First-principles data

Task: estimate the PET-OMAD-S (machine-learned potential) result for the Pt-Pd-In compound PtPdIn (space group C2/m).
Answer: G_H 50.37 GPa, VRH Young's modulus 137.3 GPa, Poisson's ratio (Voigt–Reuss–Hill average) 0.363, polycrystalline longitudinal sound velocity 4.068 km s⁻¹, aggregate shear-wave velocity V_S 1.886 km s⁻¹ and Debye temperature derived from elastic moduli 249.6 K

Task: estimate the PBEsol result for Ba3HgN2O (space group P4/mmm).
Answer: G_H 31.94 GPa, VRH Young's modulus 81.78 GPa, C11 92.48 GPa, C12 35.16 GPa, C13 37.38 GPa and C33 175.8 GPa

Q: What does PET-OMat-S (machine-learned potential) give for Mg2Cd2Se3Te (space group Pm)?
A: The G_H is 14.59 GPa, the VRH Young's modulus is 39.14 GPa, the Poisson's ratio (Voigt–Reuss–Hill average) is 0.342, the polycrystalline longitudinal sound velocity is 3.705 km s⁻¹, the aggregate shear-wave velocity V_S is 1.817 km s⁻¹ and the Debye temperature derived from elastic moduli is 195.6 K.

Q: What does MACE-MPA-0 (machine-learned potential) give for the Ta-W-Mo compound Ta₂W₃Mo₄ (space group P-3m1)?
A: The G_H is 126.4 GPa, the VRH Young's modulus is 336.7 GPa, the C11 is 494.3 GPa, the C12 is 244.2 GPa, the C13 is 267.3 GPa and the C33 is 467.2 GPa.